When a Zn atom (bonded to 3 O at 2.03 to 2.10 Å and 1 C at 2.05 Å; bonded to the added C; 1.1 Å into the amorphous InGaZn4O7 from the interface) at C on O's site with added H (charge -1; 1.6 Å into the amorphous InGaZn4O7 from the interface) in a stack of amorphous Al2O3 on amorphous InGaZn4O7 is calculated with r2SCAN ΔSCF on HSE06 geometries (remark: atoms' shifts narrowly missed their lab check; one small model of the interface), the Zn 2p CLS vs. mean BE inside defect-free a-InGaZn4O7 is -0.56 eV.
We ran ωB97M-V/SMD//B3LYP-D4 on the H3PO4-assisted Si-O hydrolysis step in aqueous etching of SiGe (modeled by the SiH(GeH3)2-OH cluster) (3 further explicit waters, etchant at 1 mol/L, associative path) (remark: this method missed its lab check) and found that its Gibbs free energy of association of the separated reactants into the reactant complex at 25 °C is 18.9 kJ/mol, its Gibbs free energy of the first transition state (Si-O bond formation and 2 H transfers) relative to the separated reactants at 25 °C is 66.7 kJ/mol, its ΔG(separated reactants → intermediate adduct) at 25 °C is 65.9 kJ/mol and its Gibbs free energy of the product complex relative to the separated reactants at 25 °C is 22.4 kJ/mol.
When a free-standing (111) film of 6 cation layers cut from monoclinic (P21/c) HfO2 (bare, doped with 2 Y for Hf and 1 O vacancy per 49 Å² cell, dopants in the outermost cation layer) is calculated with one-shot HSE06 on r2SCAN+rVV10 orbitals and geometries (remark: not checked against measurements; the k-mesh can miss a band edge), the ionization potential (IP) at the face nearest the dopants is 7.42 eV, the ionisation potential of the surface furthest from the dopants is 7.73 eV, the surface electron affinity on the side of the slab closer to the dopants is 1.88 eV, the electron affinity (EA) at the face farther from the dopants is 2.19 eV and the calculated VBM–CBM gap (counting any surface states) is 5.5 eV.
When Si incorporated on the Hf sublattice adjacent to Mg incorporated on the Hf sublattice in ordered Hf0.5Zr0.5O2 (Pc, monoclinic) (polar orthorhombic phase, Hf and Zr in alternate (001) planes, charge -1, spin 1/2, about C1 symmetry, nucleus: Zr with 7 O at 2.10 to 2.22 Å, 2.15 Å from the atom with the most spin) is calculated with PBEsol on HSE06 geometries (remark: this charge is never the stable one; the isotropic part lacks core polarization), the ⁹¹Zr anisotropic hyperfine coupling constant b (A∥ = a + 2b) is -0.43 MHz.
When Cu on Zn's site next to N on O's site in wurtzite ZnO (P63mc) (charge -1, spin 1/2, about C3v symmetry, nucleus: Zn with 4 O at 1.95 to 1.98 Å, 3.25 Å from the atom with the most spin, mean of 3 alike) is calculated with DD-PBE0 on HSE06 geometries, the ⁶⁷Zn quadrupolar coupling constant C_Q is -2.91 MHz and the ∫(ρ↑ − ρ↓) dV over the atom's Voronoi cell is 0.002 electrons.
We ran LAK on r2SCAN geometries on a Ga atom (bonded to 4 O; 3.66 Å from the defect) at an O vacancy holding one H (charge -1; as H on metal; the missing O was bonded to 2 Ga and 1 Zn; nearest metals Ga at 1.8 Å, Ga at 1.9 Å, Ga at 3.1 Å, Ga at 3.1 Å and Zn at 3.3 Å) in Ga-Zn-O in the amorphous phase (Ga:Zn at. ratio 2:1) (remark: such values missed their lab check; a learned potential made the glass; metals trap two of the electrons) and found that its ⁷¹Ga C_Q is -14.4 MHz.
We ran transition-state theory with Eckart tunneling on PBE0-D3(BJ)//ωB97X-D3(BJ) on the gas-phase ligand exchange Ni(Me-amd)2 + SiH2Cl2 → Ni(Me-amd)Cl + SiH2ClN(C(CH3)(NCH3))(CH3) (Me-amd: N,N'-dimethylacetamidinate) (remark: not checked against measurements; spin-contaminated; part of the path wasn't followed, so the barrier may be higher; needs a change of spin, so may be far slower; overstated, as the saddle lies below the reactants) and found that its log10 of the singlet-channel high-pressure limiting rate coefficient in cm³ molecule⁻¹ s⁻¹ at 100 °C is -11.8, its log10 of the singlet-channel high-pressure limiting rate coefficient in cm³ molecule⁻¹ s⁻¹ at 200 °C is -12.6, its log10 of the singlet-channel high-pressure limiting rate coefficient in cm³ molecule⁻¹ s⁻¹ at 300 °C is -13.0 and its log10 of the singlet-channel high-pressure limiting rate coefficient in cm³ molecule⁻¹ s⁻¹ at 400 °C is -13.3.
When a surface Hf atom (bonded to 4 O and 2 F, and to O of the adsorbate; 1.0 Å below the adsorbate-free surface's top heavy atom) beside intact adsorbed H2O2 on fluorinated monoclinic HfO2(001) surface with 7.6 bridging F atoms per nm² (coverage 0.95 per nm²) is calculated with r2SCAN ΔSCF on r2SCAN+rVV10 geometries (remark: its lab check passed, but had no case like this; one of several forms of this termination; the surface is metastable, as it has a lower form; less sure for a transition metal in a compound), the XPS chemical shift of Hf 4f7/2 from the substrate component is 0.21 eV, the initial-state term of ΔE_B(Hf 4f7/2) relative to the substrate line is -0.10 eV and the final-state (screening) contribution to the Hf 4f7/2 binding energy shift from the substrate line is 0.31 eV.
We ran harmonic transition-state theory on optB88-vdW//rev-vdW-DF2 on the bond-breaking step MoF5* → MoF4* + F* on fluorine-precovered molybdenum (110), 10.7 F nm⁻² (1.12 nm² cell) (remark: the same calculation in rev-vdW-DF2 missed its lab check on clean surfaces' barriers; the layer has a lower arrangement that the search missed; the layer rearranges into a higher form than its reference, and a lower one may exist; may be too fast, as any rise to the separated fragments isn't counted) and found that its base-10 logarithm of the reaction probability per incident gas molecule at 300 °C, if not blocked by the layer is 0.0.
When a C atom (bonded to O and Ni) of intact adsorbed Ni(CO)4 on bare Cu(111) (coverage 1.14 per nm²) is calculated with r2SCAN ΔSCF on r2SCAN+rVV10 geometries (remark: not checked against measurements), the C 1s BE shift (adsorbate-free surface WF added, ref. C bound to O and Ni in Ni(CO)4 gas) is -2.51 eV, the initial-state part of the C 1s shift (relative to C bonded to O and Ni in gaseous Ni(CO)4, after adding the adsorbate-free surface's work function) is 0.54 eV and the final-state (screening) part of the C 1s shift (relative to C bonded to O and Ni in gaseous Ni(CO)4, after adding the adsorbate-free surface's work function) is -3.05 eV.
When the band of the C-C stretch of CH bonded to two C and Ru (mixed with the bend of CH bonded to two C and Ru; the higher in wavenumber of 2 such; 2 modes per cell) at the reacting site after the step RuCp2 → Ru(C5H5)* + C5H5* on Ir(111), with a quarter layer of O in fcc hollows (2×2) (1.0 nm² cell) is calculated with rev-vdW-DF2 (remark: such values missed their lab check in r2SCAN+rVV10; the product may have lower forms), the intensity-weighted band center in the harmonic approximation is 1340 cm-1.
We ran HSE on O-site N with added H close to the a-Al2O3/a-InGa3Zn2O8 interface (6.3 Å into the amorphous InGa3Zn2O8 from interface 1) (remark: one site in one model; this method missed its lab check) and found that its isotropic part of the 14N hyperfine tensor at the atom with the largest spin, charge state +3 is 37.7 MHz.
When the reaction acac* → CH3CCHC(CH3)O* + O* on Al/Cu-terminated θ-CuAl2(101) (acac: acetylacetonate) is calculated with RPBE//rev-vdW-DF2 (remark: not checked against measurements; the surface itself rearranges), the reaction energy with each species adsorbed separately is 0.22 eV.
When one impact of a neutral 25 eV Ne atom on amorphous SiO2 with 1.4 free OH per nm² (incident along the normal, on a line that passes 0.34 Å from O 0.6 Å below the top and 1.46 Å from Si 1.2 Å below the top, slab at 0 K) is calculated with PBEsol on r2SCAN geometries (remark: not checked against measurements; one trajectory, not a mean; a learned potential made the glass), the E_final − E_initial (relaxed slab + outgoing species at rest vs. untouched slab + free projectile) is 1.72 eV.
When w-ZnO with 12.5% In and 6.25% compensating vacancies on the cation sublattice (stress-free, one quasi-random Zn39In6O48 cell, uniform polarization reversal through the layered hexagonal structure) is calculated with HSE06 on r2SCAN+rVV10 geometries, the calculated VBM–CBM gap (at the transition state) is 2.5 eV.
When AlH(CH3) adsorbed on Al-terminated RuAl(100) precovered with 2.5 acac per nm² (1.61 nm² cell, acac: acetylacetonate) is calculated with optB88-vdW//rev-vdW-DF2 (remark: the same calculation in rev-vdW-DF2 missed its lab check on clean surfaces; the clean surface's cell may differ in width), the change in E_ads with respect to the pristine surface (positive = less strongly bound) is -0.98 eV.
We ran r²SCAN on the ruthenium oxide RuO2 (P42/mnm, tetragonal) (rutile-type structure, in tension along [100], other stresses relaxed) (remark: run without spin, though a magnetic state lies lower at the highest stress) and found that its [010] lateral strain at a longitudinal tensile strain of 15% is -10.9 %.
We ran ωB97M-V/SMD//B3LYP-D4 on the aqueous oxidation of the Si-As bond of SiH2(OH)-AsH2 (a cluster model of arsenic-doped silicon) by ClO⁻ (3 further explicit waters, etchant at 1 mol/L, one-step oxidation) (remark: this method missed its lab check; the change with temperature is unreliable; only the oxidant's O transfer was searched, and its Cl transfer may be much faster) and found that its activation free energy at 80 °C (largest rise from the reactants or any earlier minimum) is 46.3 kJ/mol and its log₁₀(k_TST/s⁻¹) per bond (80 °C, [etchant] = 1 M) is 6.0.
We ran PBEsol on rescaled r2SCAN geometries on S_i migration in tantalum silicide TaSi2 (P6222, hexagonal) (at rest S takes a site of Si and pushes that atom out) (remark: not checked against measurements; reaching this path from the most stable site may cost more) and found that its E_m (3D diffusion, without ZPE) is 0.74 eV and its 3D diffusion barrier with r2SCAN zero-point correction is 0.74 eV.
When Al,Ta co-doped antipolar orthorhombic Pbca ZrO2 with 6.25% Al and 6.25% Ta on the cation sites (clamped to the polar phase's (001) plane at -2% biaxial strain, in its own lowest orientation, one quasi-random Zr28Al2Ta2O64 cell) is calculated with r²SCAN (remark: not checked against measurements), the shortest pseudocubic lattice parameter is 4.930 Å, the intermediate edge length of the pseudocubic cell is 5.189 Å and the long-axis lattice parameter of the pseudocubic cell is 5.235 Å.
When an O atom (bonded to 4 In; to 3 In without the defect; 2.74 Å from the defect) at an O vacancy holding two H (charge 0; as two H on metals; the missing O was bonded to 1 In and 2 Zn; nearest metals Zn at 1.9 Å, In at 2.1 Å, Zn at 2.1 Å, Zn at 2.8 Å and Zn at 3.0 Å) in amorphous In-Ga-Zn oxide (In:Ga:Zn = 5:1:6) is calculated with r²SCAN (remark: not checked against measurements; a learned potential made the glass; includes a lasting rearrangement of the glass; with the core hole its sign may differ), the O 1s XPS binding energy shift (initial-state approximation) referenced to the mean of all O sites in the defect-free film is -0.49 eV and the initial-state ΔBE(O 1s) vs. the same atom without the defect is -0.15 eV.
We ran LAK ΔSCF on r2SCAN geometries on an O atom (neighbours Zn at 1.89 Å (which has 4 O), Zn at 1.91 Å (4 O), Zn at 2.00 Å (3 O), Zn at 2.04 Å (4 O); 3.69 Å from the defect) at an O vacancy holding one H (charge -1; as H on metal; the missing O was bonded to 1 Ga and 3 Zn; nearest metals Ga at 1.8 Å, Zn at 2.1 Å, Zn at 2.2 Å, Zn at 2.8 Å and Zn at 3.2 Å) in Ga-Zn-O in the amorphous phase (Ga:Zn at. ratio 1:2) (remark: not checked against measurements; a learned potential made the glass; metals trap two of the electrons, and in HSE06 such forms are almost never as stable as charge +1; without the cell's charged background, about 0.2 eV higher per unit of positive charge) and found that its O 1s BE shift vs. mean O BE of the defect-free film is -0.14 eV.
When a Zn atom (bonded to 4 O and 1 H; to 5 O without the defect; 2.21 Å from the defect) at an O vacancy holding two H (charge +2; as one H on metal and a hydroxyl; the missing O was bonded to 2 In and 2 Zn; nearest metals Zn at 2.2 Å, In at 2.2 Å, Zn at 2.3 Å, In at 2.6 Å and In at 2.9 Å) in In-Zn-O in the amorphous phase (In:Zn at. ratio 2:1) is calculated with r²SCAN (remark: such values missed their lab check; a learned potential made the glass; includes a lasting rearrangement of the glass), the ⁶⁷Zn C_Q is 17.8 MHz and the η (EFG) is 0.47.
We ran r2SCAN+rVV10 on the reaction C=C + HBr → C(Br)-CH of one molecule with one C=C bond in a-C:H with 36 at.% H (modeled as C96H54) (at one 1.35 Å bond picked for a low transition state, with the attacked C bonded to 1 H and 2 C, and the double bond's other C to 1 H and 2 C at angles of 118° and 125° to the bond) (remark: the glass is a bond-switching model) and found that its calculated band gap E_g at Γ of the pristine host (no molecule present) is 2.22 eV and its calculated supercell band gap at Γ in the product state is 2.32 eV.
We ran PBE0-D3(BJ)/SMD//B3LYP-D4 on the aqueous reaction H2O + Ga(OH)2(NHGaF2(H2O))(H2O) → Ga(OH)2(NH2)(H2O) + GaF2(OH)(H2O) (undissociated molecules at 1 mol/L in pure water, no explicit solvent) (remark: checked against only a few measurements) and found that its Gibbs free energy of reaction at 25 °C is 3.1 kJ/mol.
When the band of the symmetric N-H stretch of weakly hydrogen-bonded NH2 bonded to Si (one mode per cell) at the reacting site after the step N-H* + N-HfCl3* → (N)2HfCl2* + HCl (earlier: HfCl4 binds at N-H and loses Cl as HCl) on β-Si3N4(0001) with surface densities of 6.0 nm⁻² for NH2 and 6.0 nm⁻² for NH (1.5 nm² cell) is calculated with r2SCAN+rVV10 (remark: the product may have lower forms), the d_avg of the bonds involved in the stretching mode is 1.008 Å, the Cartesian IFC between the bonded atoms in the bond direction is 42.7 eV/Å² and the r(H···Cl/N) hydrogen bond is 2.40 Å.
We ran rev-vdW-DF2//r2SCAN+rVV10 on the etch step *AsH2 + *AsH → *As + AsH3(g) (AsH3 forming from AsH2 and a neighbouring AsH; once the site has reacted with 3 HCl) on uncovered In0.5Ga0.5As (110) crystal face (1.46 nm² cell) (remark: not checked against measurements; a higher saddle may lie on the way; the alloy is an ordered stand-in; the initial surface may have a lower form; the product's form varies between like surfaces; the saddle covers only a later part of the step; the saddle covers only part of the step) and found that its E_a,rev (from adsorbed products) is 0.54 eV.
When Zr-doped PbTiO3 perovskite (2 Zr replacing Ti per 8 f.u.) (one quasi-random cell, stress-free, space group P4mm, pseudocubic axes a ≤ b ≤ c) is calculated with LDA (remark: the same calculation in r2SCAN+rVV10 missed its lab check; functionals give different forms of the perovskite cell; the cell is polar, so this may be a frozen ferroelectric's response), the frequency of the soft mode polarized along a is 67 cm-1, the b-axis soft-mode frequency is 67 cm-1, the polar soft-mode frequency ω_SM along c is 144 cm-1, the soft-mode fraction of the ionic dielectric constant along a is 0.71, the soft-mode fraction of the ionic dielectric constant along b is 0.71 and the relative weight of the soft mode in the phonon part of the permittivity (E ∥ c) is 0.13.
We ran LDA on zinc blende Al0.67Sc0.33N with C on 2.08% of the anion sites and O on 2.08% of the anion sites (stress-free, one quasi-random Al32Sc16CN46O cell) (remark: not checked against measurements) and found that its unit-cell parameter a is 4.498 Å.
When the reaction cyclo[C(CH2)CCHCHCH]* → cyclo[CCCHCHCH]* + CH2* on Si-terminated ZrSi2(021) (axes c < a < b) is calculated with r2SCAN+rVV10//rev-vdW-DF2 (remark: not checked against measurements), the reaction energy with each species adsorbed separately is 0.19 eV.
When an ordered monolayer of the sulfonic acid C12H26O3S (R-SO3H → RSO3* + H*, R = dodecyl, H* on a surface anion) on bare SnO2(110) in the rutile structure (2.33 molecules per nm², 1 per cell) is calculated with optB88-vdW on rev-vdW-DF2 geometries (remark: this kind of calculation missed its lab check; sensitive to the slab's thickness; such changes were mostly too negative), the work function shift ΔΦ on coating (vacuum-level step, excluding band bending) is -1.22 eV.
When N incorporated on the O sublattice adjacent to Al incorporated on the Zr sublattice in baddeleyite (ZrO2) (charge +3, spin 1/2, on the O site with 3 Zr at a mean 2.09 Å, about C1 symmetry, nucleus: O with 1 Al at 1.84 Å and 3 Zr at 2.21 to 2.28 Å, 2.63 Å from the atom with the most spin) is calculated with PBEsol on HSE06 geometries (remark: the sign means little, as η is near 1), the C_Q(¹⁷O) is 0.91 MHz.